DFT results

* monoclinic Ti₃C₂O [C2/m, No. 12], neutral point defect V_{Ti} (site 2 of 2), 36 atoms per supercell, pure elements as reference: PBEsol formation energy 5.20 eV
* rhombohedral BaB₂VO₆ [R3̄, No. 148], point defect Si_{B}, site fraction 1/8: PBEsol density of states within about 0.4 eV of the Fermi level 0.339 states/eV per atom, spin polarisation near the Fermi level 99.85 %, net spin moment of the cell 5 μB, largest spin moment on one atom 1.238 μB
* (010) monoclinic In₅N₂AsSb₂ surface [Cm, No. 8], 6.0 Å thick film: PBEsol ionization potential 4.89 eV
* trirutile NiSb₂O₆: PBEsol magnetic moment 0.22 μB/atom
* BaSr [Fd-3m], (001) surface, 9.6 Å film: MACE-MPA-0 (machine-learned potential) surface energy 0.28 J/m2
* (101̄1) hexagonal PdAg₃ surface [P6₃/mmc, No. 194], 10.1 Å thick film: r²SCAN+D3(BJ) calculated band gap 0.00 eV
* rhombohedral Sc₆Zn₇ [R3̄m, No. 166]: MACE-MPA-0 (machine-learned potential) formation energy -0.26 eV/atom
* (101̄1) hexagonal MoNi₂ surface [P6/mmm, No. 191], 10.2 Å thick film: BLYP (remark: doubtful: it includes the strain energy of another functional's geometry) surface energy 1.78 J/m2
* monoclinic CaIrNi [C2/m, No. 12], neutral point defect V_{Ni}, 36-atom supercell: r²SCAN+rVV10 density of states within about 0.4 eV of the Fermi level 0.674 states/eV per atom
* rhombohedral Sc₂MoAl₃ [R3̄m, No. 166], neutral point defect Mo_{Sc}, 24-atom supercell: LDA density of states within about 0.4 eV of the Fermi level 0.731 states/eV per atom
* TcP3 [Pnma], (010) surface, 7.7 Å film: HSE06 work function 4.65 eV
* (010) monoclinic Cd₂Hg₂ZnS₅ surface [Cm, No. 8], 8.1 Å thick film: SOGGA electron affinity 4.43 eV
* rhombohedral YTl₂InBr₆ [R3, No. 146]: HSE06 calculated widest gap near the Fermi level 3.879 eV, calculated gap between filled and empty levels 3.879 eV
* (112̄0) rhombohedral ordered InP₀.₂₅Sb₀.₇₅ surface [R3m, No. 160], 11.2 Å thick film: SG4 electron affinity 3.95 eV
* orthorhombic V₅Al [Cmmm, No. 65]: PBEsol elastic Debye temperature 468.2 K
* Hg3ZnTe4 [R3m], (11-20) surface, 6.8 Å film: PBEsol electron affinity 4.04 eV
* hexagonal BaPd₆Si₄ [P6̄m2, No. 187], point defect Ga_{Si} (8-fold site), site fraction 1/12: BEEF-vdW substitution energy -0.21 eV
* kotulskite (PdTe), point defect Cl_{Te}, site fraction 1/16: PBEsol density of states within about 0.4 eV of the Fermi level 0.524 states/eV per atom
* Rb2LiHgF6 [Fm-3m]: SevenNet-0 (machine-learned potential) volume 16.3 Å³/atom
* cubic ordered Sn₀.₅Si₀.₅O₂ [F4̄3m, No. 216]: HSE06 (remark: doubtful: the cell isn't fully relaxed) volume 22.1 Å³/atom
* tetragonal Ti₅RhSb₂ [I4/mcm, No. 140]: HSE06 calculated band gap 0.00 eV
* (100) tetragonal Na₄OI₂ surface [I4/mmm, No. 139], 9.3 Å thick film: PBEsol calculated smallest direct gap 2.222 eV
* orthorhombic Ba₂Sr₆Mg [Immm, No. 71]: PET-MAD-S 1.6 (machine-learned potential) transverse speed of sound in a polycrystal 1.525 km/s, elastic Debye temperature 134.9 K
* HfZrS2Te2, Bi substituting for Te (next to 2 Hf and 1 Zr) in a sheet, 12.5% Bi: r2SCAN height between the outermost atoms 3.881 Å, mean distance from the doped site to its 3 nearest neighbours 3.062 Å, change in area per atom -1.412 %
* CuSO4 [P-42c], (101) surface, 7.9 Å film: HSE06 (remark: doubtful: it includes the strain energy of another functional's geometry) surface energy 0.10 J/m2
* orthorhombic Mn₄InCo₇Si₄ [Amm2, No. 38], mid pair: PBEsol+DMFT largest lasting moment of a d shell in the paramagnet 3.351 μB, largest instantaneous moment of a d shell 3.536 μB
* tetragonal Ca₃Cu [P4/mmm, No. 123], point defect Sr_{Ca} (12-fold site), site fraction 1/24: HSE06 density of states within about 0.4 eV of the Fermi level 0.761 states/eV per atom
* cubic CaRhCu₄ [F4̄3m, No. 216], neutral point defect V_{Ca}, 24-atom supercell: vdW-DF3-opt1 density of states within about 0.4 eV of the Fermi level 0.456 states/eV per atom
* rhombohedral Hf₂ZrTiN₄ [R3̄m, No. 166], point defect Mo_{Hf}, site fraction 1/8: r2SCAN density of states within about 0.4 eV of the Fermi level 0.341 states/eV per atom
* (112̄0) rhombohedral FrLuSe₂ surface [R3̄m, No. 166], 8.2 Å thick film: HSE12s ionization potential 4.68 eV
* AgIn4SbSe8 [R3m], neutral Se vacancy (next to 1 Ag and 3 In), 28-atom cell, from the pure elements: N12 (remark: doubtful: it includes the strain energy of another functional's geometry) formation energy 1.85 eV
* monoclinic Ca₆Al₂O [C2/m, No. 12], neutral point defect V_{Al}, 36 atoms per supercell, pure elements as reference: HSE06 (remark: doubtful: it includes the strain energy of another functional's geometry) formation energy 0.97 eV